At the DFT (LDA) level, the P21/c monoclinic phase of ZrO₂ with Ti dopants occupying 6.25% of cation sites (clamped to the polar phase's (111) plane at 0% biaxial strain, in its own lowest orientation, one quasi-random Zr30Ti2O64 cell) (remark: not checked against measurements; the monoclinic phase is strongly distorted) shows a one third of the trace of the static dielectric tensor at fixed strain of 26.2, a strain-clamped static permittivity along the film normal, long axis at ~55° and twofold axis at ~55° to the normal, normal within its acute angle of 23.2, a one third of the trace of the optical dielectric tensor of 5.39, a minimum principal static dielectric constant (clamped, constant strain) of 18.1, an intermediate principal static dielectric constant (strain-clamped) of 25.2 and a highest principal static k value at fixed strain of 35.2. According to r²SCAN+rVV10 with PBEsol's Born charges and ε∞, anatase TiO₂ co-doped with 1 Er on Ti and 1 F on O sites per 8 formula units (lowest arrangement found, stress-free, space group Cmm2, the ideal anatase cell's axes a ≤ b, single domain at 0 K and fixed strain) (remark: this method missed its lab check; a very soft mode makes the permittivity uncertain along one axis; functionals disagree over twofold along one direction; functionals disagree on whether it's polar; the cell is polar, so this may be a frozen ferroelectric's response) has a ⟨ε_s⟩ of 85.4, a static dielectric constant along a of 43.5, a b-axis static k value of 190 and a static dielectric constant along c of 22.9. At the DFT-PBEsol level, monoclinic P21/c HfO₂ co-doped with Al (6.25%) and Ta (6.25%) on the cation sublattice (clamped to the polar phase's (001) plane at +2% biaxial strain, in its own lowest orientation, one quasi-random Hf28Al2Ta2O64 cell) (remark: not checked against measurements) shows a one third of the trace of the static dielectric tensor at fixed strain of 18.9, a static relative permittivity perpendicular to the film, strain fixed, long and twofold axes in-plane of 21.4, a one third of the trace of the optical dielectric tensor of 4.94, a minimum principal static dielectric constant (clamped, constant strain) of 15.9, an intermediate principal static dielectric constant (strain-clamped) of 19.2 and a highest principal static k value at fixed strain of 21.5. According to DFT-PBEsol, monoclinic P21/c ZrO₂ co-doped with Si (6.25%) and Ce (6.25%) on the cation sublattice (stress-free, one quasi-random Zr28Si2Ce2O64 cell) (remark: the monoclinic phase is strongly distorted) has a one third of the trace of the static dielectric tensor at fixed strain of 20.5, a minimum principal static dielectric constant (clamped, constant strain) of 18.1, an intermediate principal static dielectric constant (strain-clamped) of 20.4 and a highest principal static k value at fixed strain of 23.1. At the DFT-r2SCAN level, Al-doped tetragonal (P42/nmc) HfO₂ with Al on 6.25% of cation sites and compensating vacancies on 1.56% of O sites (clamped to the polar phase's (001) plane at +2% biaxial strain, in its own lowest orientation, one quasi-random Hf30Al2O63 cell) (remark: the same calculation in r2SCAN+rVV10 missed its lab check; the tetragonal cell is distorted, and is tetragonal only on average) shows a one third of the trace of the static dielectric tensor at fixed strain of 33.2, a strain-clamped static relative permittivity normal to the film, fourfold axis perpendicular to the film normal of 37.3, a minimum principal static dielectric constant (clamped, constant strain) of 19.2, an intermediate principal static dielectric constant (strain-clamped) of 36.7 and a highest principal static k value at fixed strain of 43.6. According to DFT-HSE06, monoclinic P21/c ZrO₂ co-doped with Al (3.12%) and Ta (3.12%) on the cation sublattice (stress-free, one quasi-random Zr30AlTaO64 cell) has a one third of the trace of the static dielectric tensor at fixed strain of 19.6, a minimum principal static dielectric constant (clamped, constant strain) of 16.5, an intermediate principal static dielectric constant (strain-clamped) of 20.2 and a highest principal static k value at fixed strain of 21.9. According to DFT-r2SCAN, HfO₂:Sc (6.25 cat%) in the monoclinic P21/c phase with compensating V_O on 1.56% of sites (clamped to the polar phase's (001) plane at -3% biaxial strain, in its own lowest orientation, one quasi-random Hf30Sc2O63 cell) (remark: not checked against measurements) has a one third of the trace of the static dielectric tensor at fixed strain of 16.4, a static κ normal to the film at fixed strain, long axis out-of-plane, 2-fold axis in-plane of 14.6, a one third of the trace of the optical dielectric tensor of 4.56, a minimum principal static dielectric constant (clamped, constant strain) of 14.1, an intermediate principal static dielectric constant (strain-clamped) of 17.2 and a highest principal static k value at fixed strain of 18.0. At the DFT-PBEsol level, tetragonal (P42/nmc) ZrO2 with N on 3.12% of the anion sites and H on 3.12% of the anion sites (stress-free, Zr32O60N2H2 cell) (remark: the same calculation in r2SCAN+rVV10 missed its lab check) shows a one third of the trace of the static dielectric tensor at fixed strain of 47.6, a minimum principal static dielectric constant (clamped, constant strain) of 21.2, an intermediate principal static dielectric constant (strain-clamped) of 60.0 and a highest principal static k value at fixed strain of 61.6. At the DFT-PBEsol level, ZrO₂:Sr (6.25 cat%) in the monoclinic P21/c phase with compensating V_O on 3.12% of sites (clamped to the polar phase's (111) plane at +2% biaxial strain, in its own lowest orientation, one quasi-random Zr30Sr2O62 cell) (remark: not checked against measurements) shows a one third of the trace of the static dielectric tensor at fixed strain of 21.9, a clamped static out-of-plane κ for a long axis about 55° and a 2-fold axis about 55° to the film normal, the normal lying in the obtuse angle of 22.2, a one third of the trace of the optical dielectric tensor of 5.31, a minimum principal static dielectric constant (clamped, constant strain) of 18.7, an intermediate principal static dielectric constant (strain-clamped) of 22.9 and a highest principal static k value at fixed strain of 24.3. According to DFT-HSE06, HfO₂:In (6.25 cat%) in the monoclinic P21/c phase with compensating V_O on 1.56% of sites (stress-free, one quasi-random Hf30In2O63 cell) has a one third of the trace of the static dielectric tensor at fixed strain of 16.7, a minimum principal static dielectric constant (clamped, constant strain) of 14.2, an intermediate principal static dielectric constant (strain-clamped) of 17.4 and a highest principal static k value at fixed strain of 18.7. According to DFT-HSE06, HfO₂:Cd (6.25 cat%) in the monoclinic P21/c phase with compensating V_O on 3.12% of sites (stress-free, one quasi-random Hf30Cd2O62 cell) has a one third of the trace of the static dielectric tensor at fixed strain of 16.9, a minimum principal static dielectric constant (clamped, constant strain) of 14.7, an intermediate principal static dielectric constant (strain-clamped) of 17.4 and a highest principal static k value at fixed strain of 18.5. At the DFT (LDA) level, the perovskite modification of SrTiO₃ ((001) film at -2% biaxial strain, space group I4cm, pseudocubic axes a ≤ b, single domain at 0 K and fixed strain) (remark: the same calculation in r2SCAN+rVV10 missed its lab check; the cell is polar, so this may be a frozen ferroelectric's response; omits the quantum motion that keeps real SrTiO3 non-polar) shows a ⟨ε_s⟩ of 95.6, an out-of-plane ε(0) of 92.7, a static dielectric constant along a of 97.1, a b-axis static k value of 97.1 and a static dielectric constant along c of 92.7. According to DFT (LDA), calcium-doped HfO₂ in the polar Pca2_1 phase, Ca on 3.12% of cation sites with compensating V_O on 1.56% of O sites ((001) film at +3% biaxial strain, one quasi-random Hf31CaO63 cell) (remark: not checked against measurements) has a one third of the trace of the static dielectric tensor at fixed strain of 24.7, an ε_zz^S (static, z along the film normal) of 24.6, a one third of the trace of the optical dielectric tensor of 5.08, a static dielectric constant for E ∥ a (long axis), clamped cell of 21.1, a static dielectric constant along b at fixed strain of 28.2 and an ε_cc(0) at fixed strain, c being the polar axis of 24.6. At the DFT-r2SCAN level, lutetium-doped ZrO₂ in the polar Pca2_1 phase, Lu on 6.25% of cation sites with compensating V_O on 1.56% of O sites ((111) film at +2% biaxial strain, one quasi-random Zr30Lu2O63 cell) (remark: not checked against measurements) shows a one third of the trace of the static dielectric tensor at fixed strain of 30.0, an ε_zz^S (static, z along the film normal) of 28.8, a one third of the trace of the optical dielectric tensor of 4.94, a static dielectric constant for E ∥ a (long axis), clamped cell of 22.5, a static dielectric constant along b at fixed strain of 31.3 and an ε_cc(0) at fixed strain, c being the polar axis of 36.1. At the DFT (LDA) level, the perovskite modification of SrSnO₃ ((001) film at +3% biaxial strain, space group Pnma, pseudocubic axes a ≤ b, single domain at 0 K and fixed strain) (remark: not checked against measurements) shows a ⟨ε_s⟩ of 18.2, an out-of-plane ε(0) of 15.9, a static dielectric constant along a of 19.3, a b-axis static k value of 19.3 and a static dielectric constant along c of 15.9. At the DFT-r2SCAN level, (Al, V)-codoped t-ZrO₂ (P42/nmc) with dopants on 6.25% and 6.25% of cation sites, respectively (stress-free, one quasi-random Zr28Al2V2O64 cell) (remark: the same calculation in r2SCAN+rVV10 missed its lab check; the tetragonal cell is distorted, and is tetragonal only on average) shows a one third of the trace of the static dielectric tensor at fixed strain of 32.0, a minimum principal static dielectric constant (clamped, constant strain) of 20.1, an intermediate principal static dielectric constant (strain-clamped) of 36.3 and a highest principal static k value at fixed strain of 39.5. At the DFT (LDA) level, perovskite-phase BaTiO₃ with 2 niobium substituted for titanium and 1 barium vacancy for every 8 formula units (lowest arrangement found, stress-free, space group Cm, pseudocubic axes a ≤ b ≤ c, single domain at 0 K and fixed strain) (remark: the same calculation in r2SCAN+rVV10 missed its lab check; the cell is polar, so this may be a frozen ferroelectric's response) shows a ⟨ε_s⟩ of 113, a static dielectric constant along a of 129, a b-axis static k value of 129 and a static dielectric constant along c of 82.0. According to DFT-r2SCAN, the P21/c monoclinic phase of Hf₀.₅Zr₀.₅O₂ with Ce dopants occupying 3.12% of cation sites (stress-free, one quasi-random Zr16Hf15CeO64 cell) has a one third of the trace of the static dielectric tensor at fixed strain of 19.3, a minimum principal static dielectric constant (clamped, constant strain) of 16.1, an intermediate principal static dielectric constant (strain-clamped) of 20.1 and a highest principal static k value at fixed strain of 21.9. At the DFT (LDA) level, polar orthorhombic ZrO₂ (space group Pca2₁) ((011) film at -1% biaxial strain) (remark: not checked against measurements) shows a one third of the trace of the static dielectric tensor at fixed strain of 23.9, an ε_zz^S (static, z along the film normal) of 25.6, a one third of the trace of the optical dielectric tensor of 5.51, a static dielectric constant for E ∥ a (long axis), clamped cell of 20.6, a static dielectric constant along b at fixed strain of 26.2 and an ε_cc(0) at fixed strain, c being the polar axis of 25.0. According to DFT-PBEsol, anatase TiO₂ co-doped with 1 Ta on Ti and 1 N on O sites per 16 formula units (lowest arrangement found, stress-free, space group Pm, the ideal anatase cell's axes a ≤ b, single domain at 0 K and fixed strain) (remark: the same calculation in r2SCAN+rVV10 missed its lab check) has a ⟨ε_s⟩ of 52.6, a static dielectric constant along a of 61.3, a b-axis static k value of 67.7 and a static dielectric constant along c of 28.9. According to DFT-PBEsol, polar orthorhombic (Pca21) Hf0.5Zr0.5O2 with Y on 6.25% of the cation sites and compensating vacancies on 1.56% of the O sites (stress-free, one quasi-random Hf15Zr15Y2O63 cell) has a one third of the trace of the static dielectric tensor at fixed strain of 24.2, a static dielectric constant for E ∥ a (long axis), clamped cell of 21.1, a static dielectric constant along b at fixed strain of 25.9 and an ε_cc(0) at fixed strain, c being the polar axis of 25.5. At the DFT (LDA) level, tetragonal (P42/nmc) HfO2 with Sc on 3.12% of the cation sites and Nb on 3.12% of the cation sites (stress-free, one quasi-random Hf30ScNbO64 cell) (remark: the same calculation in r2SCAN+rVV10 missed its lab check; functionals disagree widely) shows a one third of the trace of the static dielectric tensor at fixed strain of 58.0, a minimum principal static dielectric constant (clamped, constant strain) of 18.6, an intermediate principal static dielectric constant (strain-clamped) of 76.7 and a highest principal static k value at fixed strain of 78.7. At the r²SCAN+rVV10 level, monoclinic P21/c ZrO₂ co-doped with Lu (6.25%) and Nb (6.25%) on the cation sublattice (stress-free, one quasi-random Zr28Lu2Nb2O64 cell) shows a one third of the trace of the static dielectric tensor at fixed strain of 20.5, a minimum principal static dielectric constant (clamped, constant strain) of 16.4, an intermediate principal static dielectric constant (strain-clamped) of 21.7 and a highest principal static k value at fixed strain of 23.3. At the DFT-PBEsol level, polar orthorhombic (Pca21) Hf0.5Zr0.5O2 with Zn on 9.38% of the cation sites and compensating vacancies on 4.69% of the O sites (stress-free, one quasi-random Zr15Hf14Zn3O61 cell) (remark: linear only in small fields) shows a one third of the trace of the static dielectric tensor at fixed strain of 25.9, a static dielectric constant for E ∥ a (long axis), clamped cell of 21.9, a static dielectric constant along b at fixed strain of 26.5 and an ε_cc(0) at fixed strain, c being the polar axis of 29.1. According to DFT-PBEsol, the P21/c monoclinic phase of Hf₀.₅Zr₀.₅O₂ with Si dopants occupying 3.12% of cation sites (stress-free, one quasi-random Zr16Hf15SiO64 cell) has a one third of the trace of the static dielectric tensor at fixed strain of 19.2, a minimum principal static dielectric constant (clamped, constant strain) of 16.1, an intermediate principal static dielectric constant (strain-clamped) of 19.6 and a highest principal static k value at fixed strain of 21.9. According to DFT (LDA), P42/nmc Hf₀.₅Zr₀.₅O₂ containing 6.25 cation% Al, compensating O vacancies on 1.56% and further uncompensated O vacancies on 3.12% of the O sites (stress-free, one quasi-random Hf15Zr15Al2O61 cell) (remark: the same calculation in r2SCAN+rVV10 missed its lab check; the cell is held, and may deform if free; functionals disagree widely) has a one third of the trace of the static dielectric tensor at fixed strain of 47.0, a minimum principal static dielectric constant (clamped, constant strain) of 20.3, an intermediate principal static dielectric constant (strain-clamped) of 49.6 and a highest principal static k value at fixed strain of 71.2. According to DFT-PBEsol, HfO₂ in the monoclinic P21/c phase with Si on 6.25% of cation sites, the dopants occupying adjacent cation planes in turn, planes perpendicular to the polar-phase b axis (stress-free, Hf30Si2O64 cell) has a one third of the trace of the static dielectric tensor at fixed strain of 17.7, a minimum principal static dielectric constant (clamped, constant strain) of 14.9, an intermediate principal static dielectric constant (strain-clamped) of 17.9 and a highest principal static k value at fixed strain of 20.3. At the r²SCAN+rVV10 with PBEsol's Born charges and ε∞ level, anatase TiO2 with 1 Sn for Ti in 8 formula units ((001) film at 0% biaxial strain, space group P-42m, the ideal anatase cell's axes a ≤ b, single domain at 0 K and fixed strain) (remark: this method missed its lab check) shows a ⟨ε_s⟩ of 44.7, an out-of-plane ε(0) of 23.8, a static dielectric constant along a of 55.1, a b-axis static k value of 55.1 and a static dielectric constant along c of 23.8. At the DFT-r2SCAN level, chromium-doped Hf₀.₅Zr₀.₅O₂ in the polar Pca2_1 phase, Cr on 12.5% of cation sites with compensating V_O on 3.12% of O sites (stress-free, one quasi-random Hf14Zr14Cr4O62 cell) shows a one third of the trace of the static dielectric tensor at fixed strain of 23.6, a static dielectric constant for E ∥ a (long axis), clamped cell of 19.8, a static dielectric constant along b at fixed strain of 24.2 and an ε_cc(0) at fixed strain, c being the polar axis of 26.8. According to r²SCAN+rVV10, ZrO₂:Sr (3.12 cat%) in the monoclinic P21/c phase with compensating V_O on 1.56% of sites (clamped to the polar phase's (001) plane at -2% biaxial strain, in its own lowest orientation, one quasi-random Zr31SrO63 cell) (remark: not checked against measurements) has a one third of the trace of the static dielectric tensor at fixed strain of 19.0, a static κ normal to the film at fixed strain, long axis out-of-plane, 2-fold axis in-plane of 16.4, a one third of the trace of the optical dielectric tensor of 4.87, a minimum principal static dielectric constant (clamped, constant strain) of 16.1, an intermediate principal static dielectric constant (strain-clamped) of 20.0 and a highest principal static k value at fixed strain of 20.8. At the DFT (LDA) level, monoclinic (P21/c) ZrO2 with Ge on 3.12% of the cation sites (stress-free, one quasi-random Zr31GeO64 cell) shows a one third of the trace of the static dielectric tensor at fixed strain of 19.5, a minimum principal static dielectric constant (clamped, constant strain) of 16.1, an intermediate principal static dielectric constant (strain-clamped) of 20.1 and a highest principal static k value at fixed strain of 22.2. According to DFT-PBEsol, polar orthorhombic (Pca21) ZrO₂ with Ge on 6.25% of the cation sites ((111) film at 0% biaxial strain, one quasi-random Zr30Ge2O64 cell) (remark: not checked against measurements) has a one third of the trace of the static dielectric tensor at fixed strain of 27.6, an ε_zz^S (static, z along the film normal) of 28.8, a one third of the trace of the optical dielectric tensor of 5.46, a static dielectric constant for E ∥ a (long axis), clamped cell of 21.7, a static dielectric constant along b at fixed strain of 30.2 and an ε_cc(0) at fixed strain, c being the polar axis of 30.8.